Heusler Rh2MnGe [Fm-3m] / DFT (r2SCAN) / net magnetic moment μ 1.25 μ_B/atom [expt.: saturation moment per atom 1.07 μB (L21, spontaneous magnetisation at 4.2 or 5 K)]